According to r2SCAN+rVV10 with HSE06 band edges, P4mm PbTiO3(100) on F-43m TbNiSb(100) (remark: 4f levels left out) has a valence-band edge of PbTiO<sub>3</sub> above that of TbNiSb of -2.53 eV and a conduction-band edge of PbTiO<sub>3</sub> above that of TbNiSb of -0.12 eV.
According to r2SCAN+rVV10, MoSi<sub>2</sub>(001) on a LaPb<sub>3</sub>(100) substrate has an ideal work of separation (W<sub>sep</sub>) of 2.26 J m-2, a shortest interatomic distance across the interface of 2.80 angstrom and a contact potential difference of 1.35 eV.
At the r2SCAN+rVV10 with dielectric-dependent hybrid r2SCAN band edges level, I-42d ZnSiAs2(110) on I-42d CuAlSe2(110) (remark: not checked against measurements) shows a valence-band edge of ZnSiAs<sub>2</sub> above that of CuAlSe<sub>2</sub> of 0.61 eV and a conduction-band edge of ZnSiAs<sub>2</sub> above that of CuAlSe<sub>2</sub> of -0.18 eV.
At the r2SCAN+rVV10 with HSE06 band edges level, MgSe(100) on an YScO<sub>3</sub>(001) substrate shows a valence-band edge of MgSe above that of YScO<sub>3</sub> of 1.40 eV and a conduction-band edge of MgSe above that of YScO<sub>3</sub> of -2.37 eV.
According to r2SCAN+rVV10, SrHfO<sub>3</sub>(010) on a Fe(100) substrate (remark: this method missed its lab check) has a bulk-crystal DC dielectric constant of the film material in the thickness direction of 29.0 and a bulk electronic dielectric constant of the film material normal to the interface of 4.09.
At the DFT-r2SCAN level, a film of HfRh on SiGe(001) shows an interfacial energy γ of 0.26 J m-2.
At the r2SCAN+rVV10 with HSE06 band edges level, CdTe(100) on a CdZnTe<sub>2</sub>(001) [zincblende (100)] substrate, coincidence cell 4 (remark: not checked against measurements) shows a valence-band edge of CdTe above that of CdZnTe<sub>2</sub> of -0.11 eV and a conduction-band edge of CdTe above that of CdZnTe<sub>2</sub> of -0.35 eV.
According to DFT-r2SCAN, a film of TiGa<sub>3</sub> on O-terminated diamond(110) has an interfacial energy γ of -1.94 J m-2.
According to r2SCAN+rVV10, WB<sub>2</sub>(0001) on a cubic C(100) substrate (remark: this method failed a lab check: work of separation) has an ideal work of separation (W<sub>sep</sub>) of 5.11 J m-2.
According to r2SCAN+rVV10, MoP(10-10) on a triclinic HfZrO<sub>4</sub>(001) [baddeleyite (001)] substrate has a shortest interatomic distance across the interface of 1.63 angstrom and an interface dipole of 0.52 eV.
At the r2SCAN+rVV10 with HSE06 band edges level, an arsenene/In2Se3-oct heterobilayer (remark: this method failed a lab check: barrier for holes) shows a valence-band edge of In<sub>2</sub>Se<sub>3</sub>-oct above that of arsenene of -1.002 eV.
At the DFT-r2SCAN level, CaMg/a-HfO<sub>2</sub> (remark: a learned potential made the glass) shows a Φ<sub>m</sub> of the separated electrode of 2.841 eV.
At the r2SCAN+rVV10 level, SrNb<sub>4</sub>O<sub>6</sub>(001) on an Ag<sub>3</sub>PO<sub>4</sub>(100) substrate (remark: this method failed a lab check: work of separation) shows an ideal work of separation (W<sub>sep</sub>) of 2.34 J m-2.
According to DFT-r2SCAN, a film of NbIr<sub>3</sub> on Ga<sub>2</sub>AsP(001) has an interfacial energy γ of 0.86 J m-2.
According to HSE06 with spin–orbit coupling, the junction between In<sub>0.0625</sub>Al<sub>0.5625</sub>Ga<sub>0.375</sub>N and In<sub>0.125</sub>Al<sub>0.4375</sub>Ga<sub>0.4375</sub>N, (0001) orientation, at the in-plane lattice constant of GaN (remark: this method failed a lab check: barrier for holes) has a valence-band edge of In<sub>0.0625</sub>Al<sub>0.5625</sub>Ga<sub>0.375</sub>N above that of In<sub>0.125</sub>Al<sub>0.4375</sub>Ga<sub>0.4375</sub>N of -0.064 eV.
According to r2SCAN+rVV10, Ti(0001) on a GeSb<sub>2</sub>Te<sub>4</sub>(0001) substrate (remark: this method failed a lab check: work of separation) has an ideal work of separation (W<sub>sep</sub>) of 2.29 J m-2.